First-principles data

## H-terminated Si(110) (one H per surface Si atom), etch step Cl2(g) → Cl (on a further H) + Cl (on the site's own Si and its neighbour Si), with the surface's Si-Si (the named bond) and Si-H parted, which frees HCl (the first reaction of Cl2 near the Si-Si chain bond of (*Si)(*SiH)SiCl2; once the site has reacted with 1 HCl), A_cell = 1.25 nm²
rev-vdW-DF2//r2SCAN+rVV10 results
remark: not checked against measurements
adsorption energy before reaction (negative if bound): -0.27 eV
reaction energy (from the separated reactants to the product): -0.69 eV